Calculated properties

According to PBE, GaInScZr3 (P3m1, #156) has an enthalpy of formation of -0.33 eV atom⁻¹.